First-principles data

| crystal | space group | case | method | remark | result |
|---|---|---|---|---|---|
| lead dichloride (PbCl2) | Fm-3m | ε = +3% along [110], all other strain components zero | PBE | - | strain energy per atom 3.608 meV atom⁻¹; uniaxial stress (+ tensile, − compressive) 1.431 GPa |
| TiPtS4 | P2/m | - | PBE+D3(BJ) | - | calculated band gap 0.3 eV |
| molybdenum(IV) sulfide (MoS2) | - | sheet | GFN1-xTB (tight binding) | without LO-TO splitting | highest Γ-point phonon frequency 410 cm^-1 |
| HfTiGe2Si2 | F222 | +1.6% biaxial strain in the (010) plane | PBE | - | a 5.128 angstrom; lattice parameter b 8.612 angstrom; c 9.054 angstrom; density 7.106 g/cc; ⟨dNN⟩ 2.688 angstrom; shortest Ti nearest-neighbour distance 2.709 angstrom |
| ZrTaTi6Si8 | Pmm2 | - | r2SCAN | - | calculated band gap 0.0 eV |
| KNaCr2Se4 | C2/m | magnetic moments reversed on every other (010) plane | optB86b-vdW+U | doubtful: it includes the strain energy of another functional's geometry | ΔE vs. ferromagnetic start 68.41 meV per Cr atom |
| Ta3VO10 | Pm | at 6 GPa | PBEsol+U | - | volume per atom 13 A^3/atom |
| In2TeSe | P4/mmm | - | PBEsol | - | formation enthalpy -0.1 eV/atom |